DFT results

crystal  symmetry  system  functional  remark  result
reaction Mo(acac)* → Mo(CH3C(O)CC(CH3)O)* + H* on Mo(110)  -  acac: acetylacetonate  rev-vdW-DF2  -  C–H distance in the transition state, breaking bond 1.59 Å; rigid-slab imaginary frequency at the first-order saddle point, given as a positive number 990 cm-1; net QTAIM charge on the adsorbate in the transition state -1.30 e; ΔE_ZPE‡ for the forward reaction -0.12 eV
N-incorporated SiO2 on the polar surfaces of 4H-SiC  -  O atom (bonded to 2 Si at 1.64 to 1.67 Å with an angle of 122°; 4.5 Å from the defect's centre; 0.9 Å into the amorphous SiO2 from the interface at the Si face (0001) of 4H-SiC) at an O vacancy (charge 0; 3.0 Å into the amorphous SiO2 from the interface at the Si face (0001) of 4H-SiC) in a stack  HSE06 ΔSCF  atoms' shifts narrowly missed their lab check; one small model of the interface  O 1s core-electron binding energy shift (ΔCEBE), zeroed at the interior average of the amorphous SiO2 film without the defect -0.67 eV
gas-phase electron-impact dissociative ionization e + ReO3Br → ReO3⁺ + Br + 2e  -  -  B2GP-PLYP-D3(BJ)//ωB97X-D3(BJ)  not checked against measurements  thermochemical threshold at 0 K 14.04 eV
additional N atom in a-MoN  -  saddle point that sets the percolation threshold energy in one cell, nearby Mo at 1.86, 2.03 and 2.26 Å, not ZPE-corrected  RPBE on rescaled r2SCAN geometries  not checked against measurements; the glass itself settled at a saddle, which makes this unsure; a most stable site has a host atom moved to another place, and a lower one may have been missed; one hop may have a higher saddle; the chain of hops may not join up in DFT; exchange with the host's own atoms wasn't searched, and may be easier; for H in metallic glasses such barriers are mostly above the measured ones; a learned potential made the glass  E_a,diff 2.30 eV
reaction CoCl2* + Si* → CoCl* + SiCl* on Co/Si-terminated CoSi(100)  -  -  harmonic transition-state theory on rev-vdW-DF2  this method missed its lab check on barriers; the saddle is only one stage's, and another may be higher; the barrier may be too low, as DFT didn't follow the whole path; DFT didn't follow the whole path  log10 of the site-normalized forward rate constant in s⁻¹ at unit coverages, 200 °C 8.8; log10 of the site-normalized forward rate constant in s⁻¹ at unit coverages, 300 °C 9.7; log10 of the site-normalized forward rate constant in s⁻¹ at unit coverages, 400 °C 10.3
sapphire (Al2O3)  -  Zn-on-Al substitution, q = 0, S = 1/2, approximately C1 symmetry  PBEsol on HSE06 geometries  not a gapped ground state in this method  net spin magnetization summed over all Al sites 0.00 electrons; net spin magnetization summed over all O sites 0.86 electrons; net spin magnetization summed over all Zn sites 0.14 electrons
organosilicate glass (SiCOH) with 25% of the bridging O atoms replaced by CH2 (Si32C16O48H32 supercell)  -  one HF molecule, lowest-energy interstitial site of one cell, centre 2.03 Å from the nearest pristine host atom, shortest contact with the host H···O 1.55 Å  r2SCAN on r2SCAN+rVV10 geometries  not checked against measurements; the glass is a bond-switching model  incorporation energy E_inc (free-gas reference, negative means bound) -0.45 eV
Si-doped t-Hf0.5Zr0.5O2 (P42/nmc, 3.12% Si on cation sites)  -  stress-free, Zr16Hf15SiO64 SQS supercell, one configuration  LDA  not checked against measurements  average high-frequency dielectric constant ε_∞ 5.36
aqueous cleavage of the Si-O bond of Si(OH)2-O in the ring Si(OH)2O(Si(OH)2O) (a cluster model of strained SiO2) by HF  -  3 extra explicit H2O, [etchant] = 1 M, associative pathway  ωB97M-V/SMD//B3LYP-D4  this method missed its lab check  Gibbs free energy barrier at 25 °C (largest rise from the reactants or any preceding minimum) 25.2 kJ mol⁻¹; log₁₀(k_TST/s⁻¹) per bond (25 °C, [etchant] = 1 M) 8.4; base-10 logarithm of the second-order rate constant per bond in L/(mol·s) from the Eyring equation at 25 °C and infinite dilution 8.4
bare CoSi2(111), ending in a Si-Co-Si trilayer  -  C atom (bonded to 2 H, and to Si and Co of the surface) of intact adsorbed CH2, coverage 0.91 per nm²  r2SCAN ΔSCF on r2SCAN+rVV10 geometries  its lab check passed, but had no case like this  C 1s core-level binding energy (CLBE, Fermi-level reference, aligned to one measured peak) 282.40 eV
the aqueous cleavage of the Al-O bond of Al(OH)2(H2O)-OSi(OH)3 (a cluster model of a silicate of Al) by NH3  -  3 further explicit waters, etchant at 1 mol/L, a path on which the metal first binds the new group  ωB97M-V/C-PCM//B3LYP-D4  this method missed its lab check; the metal has fewer neighbors than in many solids, so may react far more easily than its film; the metal may hold too few waters; ωB97M-V's barriers on metals are below measured ones; forms with a further bridge, which can be much lower, were left out  Gibbs free energy barrier at 25 °C (largest rise from the reactants or any preceding minimum) 52.1 kJ mol⁻¹; log₁₀(k_TST/s⁻¹) per bond (25 °C, [etchant] = 1 M) 3.7
gallium arsenide GaAs  F-43m, no. 216  glide on (111) with slip vector 1/2[1-10], shuffle plane, 2% in-plane biaxial compression  HSE06 on r2SCAN geometries  not checked against measurements  unstable stacking fault energy γ_usf with relaxation only normal to the slip plane 1305 mJ/m²
cadmoselite (CdSe)  -  P-on-Se substitution, at the chemical-potential limit giving the lowest formation energy, Δμ(P) = -0.24 eV, Δμ(Se) = -1.41 eV (elemental references)  r2SCAN+rVV10 with HSE06 band edges  not checked against measurements  formation energy in the +3 charge state with the Fermi level at the valence band maximum 1.23 eV; formation energy in the +1 charge state with the Fermi level at the valence band maximum 1.29 eV; formation energy in the 0 charge state with the Fermi level at the valence band maximum 1.23 eV; formation energy in the -1 charge state with the Fermi level at the valence band maximum 1.78 eV; energy of defect formation with the Fermi level at the gap centre 0.99 eV
MFM capacitor at 0 V (ferroelectric: Pca21 Hf0.5Zr0.5O2 (001), both electrodes: Si-terminated MoSi2 (001))  -  8 cation planes thick, ordered alloy, tetragonal MoSi2 strained to fit the film, abrupt single-domain model, polarization counted from cubic fluorite  TASK on r2SCAN+rVV10 geometries  not checked against measurements  E_z in the film (+z along the out-of-plane polarization) 4.5 MV/cm
Si2N2O  Cmc21  Al on Si's site next to a vacancy of N, charge +1, spin 1/2, about C1 symmetry, nucleus: Si with 1 O at 1.59 Å and 2 N at 1.69 Å, 3.12 Å from the atom with the most spin  HSE  this charge is never the stable one; not fully relaxed; the isotropic part lacks core polarization  ²⁹Si principal hyperfine coupling constant (smallest in magnitude) -121 MHz; middle principal silicon-29 HFC value by magnitude -122 MHz; ²⁹Si principal hyperfine coupling constant of largest magnitude -180 MHz
the gas-phase ion-pair formation e⁻ + HfCp(OMe)2 → Hf(OMe)2⁺ + Cp⁻ + e⁻  -  -  ωB97M-V//ωB97X-D3(BJ)  not checked against measurements  thermochemical threshold at 0 K 8.62 eV